| Formula | Case | Method | Remark | Result |
|---|---|---|---|---|
| 4H-SiC(0001) slab whose top Si atoms each carry one OH | ordered monolayer of the aminosilane C8H21NSi (O-H* + R-SiMe2(NMe2) → O-SiMe2R* + HNMe2, R = butyl) | optB88-vdW on rev-vdW-DF2 geometries | this kind of calculation missed its lab check; on the hexagonally stacked one of this polytype's two terraces; at one density or more, the reference surface relaxed to a lower form | packing density with the lowest energy per molecule (out of 2.04, 2.44 and 3.05) 2.04 molecules/nm² |
| adsorbate-free GaN(10-10) | ordered monolayer of the amine C8H19N (R-NH2 → RNH2*, R = octyl) | r2SCAN+rVV10 on rev-vdW-DF2 geometries | this kind of calculation missed its lab check; at one density or more, protons moved, so the layer isn't quite the equation's product | packing density with the lowest energy per molecule (out of 2.43, 3.04 and 4.06) 3.04 molecules/nm² |